novgorodovaite (Ca₂(C₂O₄)Cl₂·2H₂O) | r2SCAN meta-GGA | H 1s orbital occupancy per atom: 0.4 | occupied H 1s band center relative to the valence band maximum: -6.78 eV | C 2p orbital occupancy per atom: 1.8 | occupied C 2p band center relative to the valence band maximum: -6.10 eV | O 2p orbital occupancy per atom: 4.9 | occupied O 2p band center relative to the valence band maximum: -3.47 eV
tetragonal Ba₂Pt₄In₃Sn (P-4m2, no. 115) | r2SCAN meta-GGA | Ba 5p orbital occupancy per atom: 6.0 | DOS-weighted average of E − EF over occupied Ba 5p states: -13.48 eV | Pt 5d orbital occupancy per atom: 9.2 | DOS-weighted average of E − EF over occupied Pt 5d states: -2.96 eV | In 5s orbital occupancy per atom: 1.4 | DOS-weighted average of E − EF over occupied In 5s states: -5.65 eV
Y4IrAg3 (R-3m) | r2SCAN meta-GGA | Y 4d orbital occupancy per atom: 2.1 | DOS-weighted average of E − EF over occupied Y 4d states: -2.13 eV | Ir 5d orbital occupancy per atom: 8.1 | DOS-weighted average of E − EF over occupied Ir 5d states: -2.53 eV | Ag 4d orbital occupancy per atom: 9.7 | DOS-weighted average of E − EF over occupied Ag 4d states: -5.28 eV
LaAu9Sn2 (R-3m) | r2SCAN meta-GGA | Sn 5s orbital occupancy per atom: 1.8 | DOS-weighted average of E − EF over occupied Sn 5s states: -6.53 eV | Sn 5p orbital occupancy per atom: 2.6 | DOS-weighted average of E − EF over occupied Sn 5p states: -3.19 eV
Tl5I4Cl (I4) | r²SCAN+rVV10 | Tl 6s orbital occupancy per atom: 2.0 | occupied Tl 6s band center relative to the valence band maximum: -4.11 eV | Tl 6p orbital occupancy per atom: 0.9 | I 5p orbital occupancy per atom: 5.2 | occupied I 5p band center relative to the valence band maximum: -1.61 eV | Cl 3p orbital occupancy per atom: 5.4
triclinic Pd₁₃Sb₂ (P-1, no. 2) | r2SCAN meta-GGA | Pd 4d orbital occupancy per atom: 9.3 | DOS-weighted average of E − EF over occupied Pd 4d states: -2.56 eV | Sb 5s orbital occupancy per atom: 1.5 | DOS-weighted average of E − EF over occupied Sb 5s states: -10.27 eV | Sb 5p orbital occupancy per atom: 3.0 | DOS-weighted average of E − EF over occupied Sb 5p states: -4.89 eV
triclinic ordered GeSe₀.₇₅S₀.₂₅ (P-1, no. 2) | r²SCAN+rVV10 | Ge 4s orbital occupancy per atom: 1.8 | occupied Ge 4s band center relative to the valence band maximum: -6.89 eV | Ge 4p orbital occupancy per atom: 2.0 | Se 4p orbital occupancy per atom: 4.3 | occupied Se 4p band center relative to the valence band maximum: -3.16 eV | S 3p orbital occupancy per atom: 4.4
antiperovskite Lu₃AlC | r2SCAN meta-GGA | C 2p orbital occupancy per atom: 3.4 | DOS-weighted average of E − EF over occupied C 2p states: -2.25 eV
Ca2SeBr2 (P-3m1) | r²SCAN+rVV10 | Se 4p orbital occupancy per atom: 5.4 | occupied Se 4p band center relative to the valence band maximum: -1.01 eV | Br 4p orbital occupancy per atom: 5.7 | occupied Br 4p band center relative to the valence band maximum: -1.89 eV
orthorhombic Ba₃Cr₂SbO₉ (Ama2, no. 40) | r²SCAN+U | Sb 5p orbital occupancy per atom: 1.1 | occupied Sb 5p band center relative to the valence band maximum: -5.65 eV | O 2p orbital occupancy per atom: 5.1 | occupied O 2p band center relative to the valence band maximum: -2.89 eV
orthorhombic Ca₄AlN (Cmcm, no. 63) | r²SCAN+rVV10 | Al 3p orbital occupancy per atom: 3.6 | DOS-weighted average of E − EF over occupied Al 3p states: -0.84 eV | N 2p orbital occupancy per atom: 4.9 | DOS-weighted average of E − EF over occupied N 2p states: -2.31 eV
Li3MnSb4O12 (P1) | r²SCAN+U | Mn 3d orbital occupancy per atom: 5.2 | DOS-weighted average of E − EF over occupied Mn 3d states: -4.37 eV | Sb 5s orbital occupancy per atom: 0.8 | DOS-weighted average of E − EF over occupied Sb 5s states: -10.64 eV | Sb 5p orbital occupancy per atom: 1.1 | DOS-weighted average of E − EF over occupied Sb 5p states: -7.92 eV
tetragonal Hf₁₀NbAlSb₄ (I422, no. 97) | r2SCAN meta-GGA | Sb 5s orbital occupancy per atom: 1.4 | DOS-weighted average of E − EF over occupied Sb 5s states: -10.50 eV | Sb 5p orbital occupancy per atom: 3.6 | DOS-weighted average of E − EF over occupied Sb 5p states: -3.91 eV
orthorhombic La₂Sc₃Si₄ (Pnma, no. 62) | r2SCAN meta-GGA | La 5d orbital occupancy per atom: 2.3 | DOS-weighted average of E − EF over occupied La 5d states: -2.28 eV | La 4f orbital occupancy per atom: 0.1 | DOS-weighted average of E − EF over occupied La 4f states: -1.66 eV | Sc 3d orbital occupancy per atom: 1.8 | DOS-weighted average of E − EF over occupied Sc 3d states: -1.74 eV
orthorhombic La₅Ir₂Au₂ (Cmce, no. 64) | r2SCAN meta-GGA | Au 5d orbital occupancy per atom: 9.6 | DOS-weighted average of E − EF over occupied Au 5d states: -5.02 eV
tetragonal MoCrB₂ (I4₁md, no. 109) | r2SCAN meta-GGA | Mo 4d orbital occupancy per atom: 5.1 | DOS-weighted average of E − EF over occupied Mo 4d states: -3.79 eV | Cr 3d orbital occupancy per atom: 5.1 | DOS-weighted average of E − EF over occupied Cr 3d states: -2.70 eV | B 2p orbital occupancy per atom: 2.5 | DOS-weighted average of E − EF over occupied B 2p states: -5.27 eV
TiNiIrAl (F-43m) | r2SCAN meta-GGA | Al 3p orbital occupancy per atom: 2.6 | occupied Al 3p band center relative to the valence band maximum: -4.00 eV
monoclinic ZrSiSb₂ (Pm, no. 6) | r2SCAN meta-GGA | Zr 4d orbital occupancy per atom: 3.2 | DOS-weighted average of E − EF over occupied Zr 4d states: -2.73 eV | Si 3p orbital occupancy per atom: 2.7 | DOS-weighted average of E − EF over occupied Si 3p states: -4.16 eV | Sb 5s orbital occupancy per atom: 1.6 | DOS-weighted average of E − EF over occupied Sb 5s states: -9.67 eV
triclinic C₁₀H₇Br₂NO₂ (P-1, no. 2) | r²SCAN+rVV10 | N 2p orbital occupancy per atom: 3.5 | occupied N 2p band center relative to the valence band maximum: -6.19 eV | Br 4p orbital occupancy per atom: 5.0 | occupied Br 4p band center relative to the valence band maximum: -2.70 eV
hexagonal DyCuPb (P6₃/mmc, no. 194) | r2SCAN meta-GGA | Dy 5d orbital occupancy per atom: 2.1 | DOS-weighted average of E − EF over occupied Dy 5d states: -2.35 eV | Cu 3d orbital occupancy per atom: 9.7 | DOS-weighted average of E − EF over occupied Cu 3d states: -3.16 eV | Pb 6s orbital occupancy per atom: 1.5 | DOS-weighted average of E − EF over occupied Pb 6s states: -9.44 eV
triclinic C₆H₃N₂SBr (P-1, no. 2) | r²SCAN+rVV10 | C 2p orbital occupancy per atom: 2.7 | occupied C 2p band center relative to the valence band maximum: -4.93 eV | H 1s orbital occupancy per atom: 0.7 | occupied H 1s band center relative to the valence band maximum: -5.70 eV | N 2p orbital occupancy per atom: 3.6 | occupied N 2p band center relative to the valence band maximum: -3.65 eV
tetragonal Na₄HgTl₃ (P-4m2, no. 115) | r2SCAN meta-GGA | Hg 5d orbital occupancy per atom: 9.9 | DOS-weighted average of E − EF over occupied Hg 5d states: -7.46 eV | Tl 6s orbital occupancy per atom: 1.6 | DOS-weighted average of E − EF over occupied Tl 6s states: -6.49 eV | Tl 6p orbital occupancy per atom: 2.4 | DOS-weighted average of E − EF over occupied Tl 6p states: -2.03 eV
tetragonal Sc₂Mg₂CuAuZn₂ (P-4m2, no. 115) | r2SCAN meta-GGA | Zn 3d orbital occupancy per atom: 10 | DOS-weighted average of E − EF over occupied Zn 3d states: -7.43 eV
monoclinic In₂Ga₄Bi (P2/m, no. 10) | r2SCAN meta-GGA | Ga 4p orbital occupancy per atom: 1.8 | DOS-weighted average of E − EF over occupied Ga 4p states: -4.06 eV | Bi 6s orbital occupancy per atom: 1.8 | DOS-weighted average of E − EF over occupied Bi 6s states: -10.75 eV | Bi 6p orbital occupancy per atom: 3.0 | DOS-weighted average of E − EF over occupied Bi 6p states: -2.85 eV